2H-tantalum diselenide (No. 194) was studied in r²SCAN+rVV10, where its sliding barrier ΔE_slide equals 1.60 meV/Å² and its barrier height for layer gliding (at the higher-barrier gap where there are two) equals 1.60 meV/Å². ScBr2 (P63/mmc) was studied in r²SCAN+D4, where its sliding barrier ΔE_slide equals 0.79 meV/Å² and its barrier height for layer gliding (at the higher-barrier gap where there are two) equals 0.79 meV/Å². Within vdW-DF3-opt2, tungsten sulfoselenide (No. 160) is found to have a sliding barrier ΔE_slide of 2.28 meV/Å². Within r²SCAN+rVV10, AsPS3 (No. 14) is found to have a sliding barrier ΔE_slide of 4.53 meV/Å² and a barrier height for layer gliding (at the higher-barrier gap where there are two) of 4.53 meV/Å². Within r²SCAN+rVV10, scandium gallium sulfide (ScGaS3) (No. 158) is found to have a sliding barrier ΔE_slide of 0.44 meV/Å². Within r²SCAN+D4, 1T-silicon ditelluride is found to have a sliding barrier ΔE_slide of 1.74 meV/Å² and a barrier height for layer gliding (at the higher-barrier gap where there are two) of 1.74 meV/Å². tantalum nickel sulfide (Ta2NiS6) (No. 9) was studied in r²SCAN+rVV10, where its sliding barrier ΔE_slide equals 0.60 meV/Å² and its barrier height for layer gliding (at the higher-barrier gap where there are two) equals 0.60 meV/Å². Within r²SCAN+D4, zirconium pentatelluride (No. 63) is found to have a sliding barrier ΔE_slide of 2.95 meV/Å² and a barrier height for layer gliding (at the higher-barrier gap where there are two) of 2.95 meV/Å². Within r²SCAN+rVV10, Sc2HfC2Bi2 (No. 166) is found to have a sliding barrier ΔE_slide of 0.78 meV/Å² and a barrier height for layer gliding (at the higher-barrier gap where there are two) of 0.78 meV/Å². Within optB88-vdW, Ga2SbSe (No. 164) is found to have a sliding barrier ΔE_slide of 2.92 meV/Å² and a barrier height for layer gliding (at the higher-barrier gap where there are two) of 2.92 meV/Å². boron monoselenide (No. 160) was studied in r²SCAN+rVV10, where its sliding barrier ΔE_slide equals 1.00 meV/Å² and its barrier height for layer gliding (at the higher-barrier gap where there are two) equals 1.00 meV/Å². barium calcium copper silicide (Ba2CaCu2Si2) (No. 166) was studied in rev-vdW-DF2, where its sliding barrier ΔE_slide equals 0.40 meV/Å² and its barrier height for layer gliding (at the higher-barrier gap where there are two) equals 0.40 meV/Å². Ag15Co15Pt2InSbO38 (No. 143) was studied in r²SCAN+U+rVV10, where its sliding barrier ΔE_slide equals 3.02 meV/Å². BeAuF7 (P3) was studied in r²SCAN+rVV10, where its sliding barrier ΔE_slide equals 0.85 meV/Å² and its barrier height for layer gliding (at the higher-barrier gap where there are two) equals 0.85 meV/Å². Al2VTe4 (R-3m) was studied in r²SCAN+rVV10, where its sliding barrier ΔE_slide equals 1.44 meV/Å² and its barrier height for layer gliding (at the higher-barrier gap where there are two) equals 1.44 meV/Å². 2H-vanadium ditelluride was studied in r²SCAN+rVV10, where its sliding barrier ΔE_slide equals 2.02 meV/Å² and its barrier height for layer gliding (at the higher-barrier gap where there are two) equals 2.02 meV/Å². Within rev-vdW-DF2, r-boron monosulfide is found to have a sliding barrier ΔE_slide of 1.88 meV/Å² and a barrier height for layer gliding (at the higher-barrier gap where there are two) of 1.88 meV/Å². Within r²SCAN+D4, tantalum ditelluride (No. 12) is found to have a sliding barrier ΔE_slide of 3.38 meV/Å² and a barrier height for layer gliding (at the higher-barrier gap where there are two) of 3.38 meV/Å². tellurium disulfide (No. 164) was studied in rev-vdW-DF2, where its sliding barrier ΔE_slide equals 2.64 meV/Å² and its barrier height for layer gliding (at the higher-barrier gap where there are two) equals 2.64 meV/Å². Within rev-vdW-DF2, aluminum monosulfide (No. 190) is found to have a sliding barrier ΔE_slide of 0.32 meV/Å² and a barrier height for layer gliding (at the higher-barrier gap where there are two) of 0.32 meV/Å². Within r²SCAN+D4, YbAl2GeTe5 (No. 160) is found to have a sliding barrier ΔE_slide of 1.44 meV/Å² and a barrier height for layer gliding (at the higher-barrier gap where there are two) of 1.44 meV/Å². 1T-germanium disulfide was studied in vdW-DF-cx, where its sliding barrier ΔE_slide equals 2.42 meV/Å² and its barrier height for layer gliding (at the higher-barrier gap where there are two) equals 2.42 meV/Å². Within r²SCAN+rVV10, silver chromium thiophosphate (No. 13) is found to have a sliding barrier ΔE_slide of 2.19 meV/Å². Within r²SCAN+U+rVV10, LiVF6 (P-31c) is found to have a sliding barrier ΔE_slide of 1.73 meV/Å². Within r²SCAN+rVV10, hafnium zirconium selenide (HfZrSe4) (No. 15) is found to have a sliding barrier ΔE_slide of 0.25 meV/Å² and a barrier height for layer gliding (at the higher-barrier gap where there are two) of 0.25 meV/Å². AgCoP2S6 (No. 5) was studied in r²SCAN+rVV10, where its sliding barrier ΔE_slide equals 1.38 meV/Å². Within r²SCAN+D4, tantalum niobium telluride (Ta2Nb11Te26) (No. 15) is found to have a sliding barrier ΔE_slide of 0.43 meV/Å² and a barrier height for layer gliding (at the higher-barrier gap where there are two) of 0.43 meV/Å². Within r²SCAN+rVV10, AlSbO3 (No. 182) is found to have a sliding barrier ΔE_slide of 3.26 meV/Å² and a barrier height for layer gliding (at the higher-barrier gap where there are two) of 3.26 meV/Å². cobalt dioxide (No. 166) was studied in r²SCAN+U+rVV10, where its sliding barrier ΔE_slide equals 1.51 meV/Å². Sc2ZrC2Bi2 (No. 160) was studied in r²SCAN+D4, where its sliding barrier ΔE_slide equals 1.08 meV/Å² and its barrier height for layer gliding (at the higher-barrier gap where there are two) equals 1.08 meV/Å². Within r²SCAN+D4, Sc6TaTe7I7 (No. 143) is found to have a sliding barrier ΔE_slide of 1.35 meV/Å² and a barrier height for layer gliding (at the higher-barrier gap where there are two) of 1.35 meV/Å². Within r²SCAN+rVV10, nickel aluminum sulfide (NiAl2S4) (No. 164) is found to have a sliding barrier ΔE_slide of 1.35 meV/Å² and a barrier height for layer gliding (at the higher-barrier gap where there are two) of 1.35 meV/Å².